When a Ge dangling bond (backed by two Si and one Ge) near the interface of SiO2 on relaxed Si0.5Ge0.5(001) (0.5 Å into the Si0.5Ge0.5 from interface 2, total charge +1, reaction: Ge-H + H in a bond of the channel → bare Ge + H2) is calculated with HSE06 + transition-state theory with a kT/h prefactor (remark: one path at one site in one model; this method missed its lab check), the zero-point-corrected log10 of the reverse reaction rate in s⁻¹ at 125 °C is 5.2 and the zero-point-corrected log10 of the reverse reaction rate in s⁻¹ at 400 °C is 8.6.